{"formula": "Zr2Mo2S7Br", "sg": "#8", "case": "far pair", "xc": "PBE+D3(BJ)", "shortest distance between the two Br atoms [Å]": 6.287}